ωB97M-V//ωB97X-D3(BJ) gives the gas-phase dissociation SnCl3(OPh) → SnCl3 + OPh (remark: not checked against measurements) a bond dissociation energy at 0 K of 2.32 eV. ωB97M-V//ωB97X-D3(BJ) predicts that the gas-phase dissociation NMe3 → CH2NMe2 + H (parent molecule: trimethylamine) (remark: not checked against measurements) has a bond dissociation energy at 0 K of 3.86 eV. PBE0-D3(BJ)//ωB97X-D3(BJ) predicts that gas-phase RuBr₂ fragmenting into RuBr and atomic bromine (remark: not checked against measurements; includes a large, rough spin-orbit shift) has a bond dissociation energy at 0 K of 3.38 eV. B2GP-PLYP-D3(BJ)//ωB97X-D3(BJ) predicts that gas-phase MoF₂ fragmenting into MoF and atomic fluorine (remark: not checked against measurements) has a bond dissociation energy at 0 K of 5.28 eV. CCSD(T)//ωB97X-D3(BJ) predicts that gas-phase TaFCl fragmenting into TaF and atomic chlorine (remark: not checked against measurements; a ground state's spin is unsure; spin-contaminated) has a bond dissociation energy at 0 K of 4.85 eV. PBE0-D3(BJ)//ωB97X-D3(BJ) predicts that the unimolecular gas-phase decomposition of RhF(OH) to RhF + OH (remark: not checked against measurements) has a bond dissociation energy at 0 K of 3.42 eV. B2GP-PLYP-D3(BJ)//ωB97X-D3(BJ) gives the unimolecular gas-phase decomposition of Ir(CO)(NH₃) to Ir(NH₃) + CO (remark: not checked against measurements; spin-contaminated) a bond dissociation energy at 0 K of 3.77 eV. PBE0-D3(BJ)//ωB97X-D3(BJ) gives the gas-phase dissociation AlF3(C2H4) → AlF3 + C2H4 (remark: not checked against measurements) a bond dissociation energy at 0 K of 0.73 eV. PBE0-D3(BJ)//ωB97X-D3(BJ) predicts that the gas-phase dissociation ZrF2(NH2) → ZrF(NH2) + F (remark: not checked against measurements; a ground state's spin is unsure) has a bond dissociation energy at 0 K of 6.87 eV. ωB97M-V//ωB97X-D3(BJ) predicts that the gas-phase dissociation Cu(acac)(C2H4) → Cu(C2H4) + acac (acac: acetylacetonato) (remark: not checked against measurements) has a bond dissociation energy at 0 K of 4.68 eV. ωB97M-V//ωB97X-D3(BJ) gives the gas-phase dissociation CuCp(py) → Cu(py) + Cp (py: pyridine) (remark: not checked against measurements) a bond dissociation energy at 0 K of 3.33 eV. B2GP-PLYP-D3(BJ)//ωB97X-D3(BJ) predicts that the gas-phase dissociation HfCl4(OH2) → HfCl3(OH2) + Cl (remark: not checked against measurements) has a bond dissociation energy at 0 K of 5.18 eV. PBE0-D3(BJ)//ωB97X-D3(BJ) gives the gas-phase dissociation AlH2(NHtBu) → AlH2 + NHtBu (remark: not checked against measurements) a bond dissociation energy at 0 K of 4.15 eV. PBE0-D3(BJ)//ωB97X-D3(BJ) predicts that the gas-phase dissociation WF2Cl2 → WF2Cl + Cl (remark: not checked against measurements) has a bond dissociation energy at 0 K of 3.72 eV. B2GP-PLYP-D3(BJ)//ωB97X-D3(BJ) gives the gas-phase dissociation SiFBrI2 → SiFI2 + Br (remark: not checked against measurements) a bond dissociation energy at 0 K of 3.74 eV. PBE0-D3(BJ)//ωB97X-D3(BJ) gives the gas-phase dissociation PH2(tBu) → PH(tBu) + H (remark: not checked against measurements) a bond dissociation energy at 0 K of 3.32 eV.